First-principles data

At the PBEsol level, Sr-deficient perovskite SrHfO3 with 1 Sr-site vacancy and 2 Sr-site Gd per 8 f.u. (lowest-energy configuration found, zero stress, space group Pm, pseudocubic axes with a ≤ b ≤ c) (remark: not checked against measurements; includes local shifts around the defects) shows an average polar shift of Hf in the a direction of 0.033 angstrom, an average polar shift of Hf in the b direction of 0.000 angstrom, a mean polar off-centring of hafnium along the c axis of 0.035 angstrom and an ionic polarization calculated from formal charges of 12.0 μC/cm2.

According to r2SCAN, the point defect Mn_Zr in monoclinic O2Zr (overall spin moment 4 μB when the defect charge is +1, 3 μB when it is 0) (remark: the spin is unsure; such values missed their lab check) has an effective phonon frequency ħΩ for charge state +1 in the +1/0 configuration coordinate diagram of 25 meV, a ΔE_rel at q = 0, initial geometry q = +1 of 0.82 eV, a S (q = 0, from the q = +1 geometry) of 18, an effective phonon frequency ħΩ for charge state 0 in the +1/0 configuration coordinate diagram of 36 meV and a free-to-bound emission linewidth at 0 K (electron capture in charge state +1) of 0.53 eV.

According to TASK on r²SCAN geometries, InSb (space group F-43m) doped with 4.5×10²⁰ cm⁻³ O occupying 3.12% of the Sb sublattice (neutral dopant repeated periodically, cell clamped at the dopant-free r2SCAN+rVV10 lattice, SO coupling ignored) (remark: not checked against measurements; its carriers are neither clearly free nor bound) has a VBM shift upon doping, with host-core alignment of -0.079 eV, a spectral weight retained by the valence band edge of 88 % and a percentage contribution of oxygen to the valence band maximum (VBM) of 0.9 %.

According to DD-PBE0 on HSE06 geometries, the (Al_Ge + Si_Ge) complex in hexagonal GeO2 (charge 0, spin 1/2, about C1 symmetry, nucleus: Ge with 4 O at 1.72 to 1.75 Å, 3.96 Å from the atom with the most spin) (remark: HSE06, which gave the structure, may spread the hole too far) has a C_Q(⁷³Ge) of 19.1 MHz and an integrated spin magnetization in the atom's Voronoi volume of -0.001 electrons.

According to HSE06, the (Zn_Si + Ni_i) complex in diamond cubic Si (Fd-3m) (charge -1, spin 1/2, about Cs symmetry, nucleus: Si with 4 Si at 2.36 Å, 8.01 Å from the atom with the most spin, mean of 2 alike) (remark: the isotropic part lacks core polarization) has a ²⁹Si principal hyperfine coupling constant (smallest in magnitude) of -6.60 MHz, a ²⁹Si principal hyperfine coupling constant (intermediate in magnitude) of -6.72 MHz and a silicon-29 hyperfine interaction along the principal axis of strongest coupling of -10.6 MHz.

According to HSE06 on r²SCAN geometries, a Zn atom (bonded to 4 O; 3.57 Å from the defect) at an O vacancy (charge +2; the missing O was bonded to 3 In; nearest metals In at 2.2 Å, In at 2.5 Å, In at 3.1 Å, Ga at 3.5 Å and In at 3.5 Å) in amorphous InGaZnO_x (In/Ga/Zn molar ratio 3/1/1) (remark: such values missed their lab check; a learned potential made the glass) has a ⁶⁷Zn quadrupole coupling constant (C_Q) of 24.3 MHz.

At the TASK on r²SCAN+rVV10 geometries level, a shorted capacitor of tetragonal (P4mm) BaTiO3 (001) between Pt(001) electrodes (17 cation planes thick, ending in TiO2, fcc Pt strained to fit the film, abrupt single-domain model, with Al in place of all the outermost cations at its top interface, polarized toward the top interface, reached by spontaneous reversal from the opposite polarity) (remark: not checked against measurements; carriers spilled into the film in r2SCAN+rVV10, so barriers and fields reflect a pinned band edge, not the interface) shows an electric field in the film perpendicular to the interfaces (positive in the polarisation direction) of -1.9 MV/cm.

At the r²SCAN ΔSCF on r²SCAN+rVV10 geometries level, an S atom (bonded to H and C, and to Hf of the surface; accepting an H bond from O) of intact adsorbed EtSH on (001)-oriented monoclinic HfO2 after surface hydroxylation (7.6 × 10¹⁴ OH/cm² in bridging sites) (adsorbed at a surface density of 0.95 × 10¹⁴ per cm²) (remark: its lab check passed, but had no case like this) shows a S 2p3/2 core-level binding energy (CLBE, from the surface's pre-adsorption vacuum level, aligned to one measured peak) of 169.00 eV.